{"compound": "IrFrO3", "space_group": "P6_3/mmc", "method": "r²SCAN", "ratio of absorption cross-section to particle volume for a small sphere suspended in water at wavelengths of 400 to 700 nm [μm²/μm³]": 8.9, "ratio of absorption cross-section to particle volume for a small sphere suspended in water at wavelengths of 700 to 1350 nm [μm²/μm³]": 16}
{"compound": "AuYGe", "space_group": "P-62m", "method": "r²SCAN", "ratio of absorption cross-section to particle volume for a small sphere suspended in water at wavelengths of 400 to 700 nm [μm²/μm³]": 10, "ratio of absorption cross-section to particle volume for a small sphere suspended in water at wavelengths of 700 to 1350 nm [μm²/μm³]": 3.5}
{"compound": "La8PdIn2", "space_group": "Immm", "method": "r²SCAN", "ratio of absorption cross-section to particle volume for a small sphere suspended in water at wavelengths of 400 to 700 nm [μm²/μm³]": 17, "ratio of absorption cross-section to particle volume for a small sphere suspended in water at wavelengths of 700 to 1350 nm [μm²/μm³]": 4.2}
{"compound": "In4Pt", "space_group": "I4/mmm", "method": "r²SCAN", "ratio of absorption cross-section to particle volume for a small sphere suspended in water at wavelengths of 400 to 700 nm [μm²/μm³]": 14, "ratio of absorption cross-section to particle volume for a small sphere suspended in water at wavelengths of 700 to 1350 nm [μm²/μm³]": 4.2}
{"compound": "Ca3Au4Zn4", "space_group": "Immm", "method": "r²SCAN", "ratio of absorption cross-section to particle volume for a small sphere suspended in water at wavelengths of 400 to 700 nm [μm²/μm³]": 26, "ratio of absorption cross-section to particle volume for a small sphere suspended in water at wavelengths of 700 to 1350 nm [μm²/μm³]": 3.3}
{"compound": "AgBaAs", "space_group": "P-6m2", "method": "r2SCAN+rVV10", "ratio of absorption cross-section to particle volume for a small sphere suspended in water at wavelengths of 400 to 700 nm [μm²/μm³]": 12, "ratio of absorption cross-section to particle volume for a small sphere suspended in water at wavelengths of 700 to 1350 nm [μm²/μm³]": 1.2}
{"compound": "Zr6CoNi", "space_group": "I4/mmm", "method": "r²SCAN", "ratio of absorption cross-section to particle volume for a small sphere suspended in water at wavelengths of 400 to 700 nm [μm²/μm³]": 15, "ratio of absorption cross-section to particle volume for a small sphere suspended in water at wavelengths of 700 to 1350 nm [μm²/μm³]": 4.0}
{"compound": "Sn2Pt9Pd", "space_group": "P4/mmm", "method": "r²SCAN", "ratio of absorption cross-section to particle volume for a small sphere suspended in water at wavelengths of 400 to 700 nm [μm²/μm³]": 13, "ratio of absorption cross-section to particle volume for a small sphere suspended in water at wavelengths of 700 to 1350 nm [μm²/μm³]": 3.7}
{"compound": "Ac4B4Br5", "space_group": "C2/m", "method": "r2SCAN+rVV10", "ratio of absorption cross-section to particle volume for a small sphere suspended in water at wavelengths of 400 to 700 nm [μm²/μm³]": 12, "ratio of absorption cross-section to particle volume for a small sphere suspended in water at wavelengths of 700 to 1350 nm [μm²/μm³]": 10}
{"compound": "Rb8PaO6", "space_group": "R-3", "method": "r2SCAN+rVV10", "ratio of absorption cross-section to particle volume for a small sphere suspended in water at wavelengths of 400 to 700 nm [μm²/μm³]": 6.5, "ratio of absorption cross-section to particle volume for a small sphere suspended in water at wavelengths of 700 to 1350 nm [μm²/μm³]": 1.5}
{"compound": "AlZnMg", "space_group": "P-62m", "method": "r²SCAN", "ratio of absorption cross-section to particle volume for a small sphere suspended in water at wavelengths of 400 to 700 nm [μm²/μm³]": 7.6, "ratio of absorption cross-section to particle volume for a small sphere suspended in water at wavelengths of 700 to 1350 nm [μm²/μm³]": 2.4}
{"compound": "BiZnMg3", "space_group": "P2_1/m", "method": "r²SCAN", "ratio of absorption cross-section to particle volume for a small sphere suspended in water at wavelengths of 400 to 700 nm [μm²/μm³]": 11, "ratio of absorption cross-section to particle volume for a small sphere suspended in water at wavelengths of 700 to 1350 nm [μm²/μm³]": 4.2}
{"compound": "ZnEu2P2", "space_group": "Cmc2_1", "method": "r²SCAN", "ratio of absorption cross-section to particle volume for a small sphere suspended in water at wavelengths of 400 to 700 nm [μm²/μm³]": 6.8, "ratio of absorption cross-section to particle volume for a small sphere suspended in water at wavelengths of 700 to 1350 nm [μm²/μm³]": 5.6}
{"compound": "Pd5Mg", "space_group": "Cmmm", "method": "r²SCAN", "ratio of absorption cross-section to particle volume for a small sphere suspended in water at wavelengths of 400 to 700 nm [μm²/μm³]": 18, "ratio of absorption cross-section to particle volume for a small sphere suspended in water at wavelengths of 700 to 1350 nm [μm²/μm³]": 3.6}
{"compound": "CoYGe3", "space_group": "Cmmm", "method": "r²SCAN", "ratio of absorption cross-section to particle volume for a small sphere suspended in water at wavelengths of 400 to 700 nm [μm²/μm³]": 12, "ratio of absorption cross-section to particle volume for a small sphere suspended in water at wavelengths of 700 to 1350 nm [μm²/μm³]": 6.9}
{"compound": "Ni3Ca2Ge2", "space_group": "C2/m", "method": "r²SCAN", "ratio of absorption cross-section to particle volume for a small sphere suspended in water at wavelengths of 400 to 700 nm [μm²/μm³]": 22, "ratio of absorption cross-section to particle volume for a small sphere suspended in water at wavelengths of 700 to 1350 nm [μm²/μm³]": 6.6}
{"compound": "Al4CaSr", "space_group": "F-43m", "method": "r²SCAN", "ratio of absorption cross-section to particle volume for a small sphere suspended in water at wavelengths of 400 to 700 nm [μm²/μm³]": 18, "ratio of absorption cross-section to particle volume for a small sphere suspended in water at wavelengths of 700 to 1350 nm [μm²/μm³]": 5.2}
{"compound": "IrNi2Fe", "space_group": "Pmmn", "method": "r²SCAN", "ratio of absorption cross-section to particle volume for a small sphere suspended in water at wavelengths of 400 to 700 nm [μm²/μm³]": 8.9, "ratio of absorption cross-section to particle volume for a small sphere suspended in water at wavelengths of 700 to 1350 nm [μm²/μm³]": 3.2}
{"compound": "IrRhZrSc", "space_group": "F-43m", "method": "r²SCAN", "ratio of absorption cross-section to particle volume for a small sphere suspended in water at wavelengths of 400 to 700 nm [μm²/μm³]": 18, "ratio of absorption cross-section to particle volume for a small sphere suspended in water at wavelengths of 700 to 1350 nm [μm²/μm³]": 6.5}
{"compound": "Zn4Mg3Sc", "space_group": "I4/mmm", "method": "r²SCAN", "ratio of absorption cross-section to particle volume for a small sphere suspended in water at wavelengths of 400 to 700 nm [μm²/μm³]": 14, "ratio of absorption cross-section to particle volume for a small sphere suspended in water at wavelengths of 700 to 1350 nm [μm²/μm³]": 3.1}
{"compound": "AlZn2RhSc4", "space_group": "R-3m", "method": "r²SCAN", "ratio of absorption cross-section to particle volume for a small sphere suspended in water at wavelengths of 400 to 700 nm [μm²/μm³]": 18, "ratio of absorption cross-section to particle volume for a small sphere suspended in water at wavelengths of 700 to 1350 nm [μm²/μm³]": 6.7}
{"compound": "Sc6P2SeS3", "space_group": "C2/m", "method": "r²SCAN", "ratio of absorption cross-section to particle volume for a small sphere suspended in water at wavelengths of 400 to 700 nm [μm²/μm³]": 18, "ratio of absorption cross-section to particle volume for a small sphere suspended in water at wavelengths of 700 to 1350 nm [μm²/μm³]": 21}
{"compound": "AgRuPu2", "space_group": "P4/mmm", "method": "r²SCAN", "ratio of absorption cross-section to particle volume for a small sphere suspended in water at wavelengths of 400 to 700 nm [μm²/μm³]": 13, "ratio of absorption cross-section to particle volume for a small sphere suspended in water at wavelengths of 700 to 1350 nm [μm²/μm³]": 3.8}
{"compound": "Ga3Rh2Y", "space_group": "Cmcm", "method": "r²SCAN", "ratio of absorption cross-section to particle volume for a small sphere suspended in water at wavelengths of 400 to 700 nm [μm²/μm³]": 20, "ratio of absorption cross-section to particle volume for a small sphere suspended in water at wavelengths of 700 to 1350 nm [μm²/μm³]": 5.3}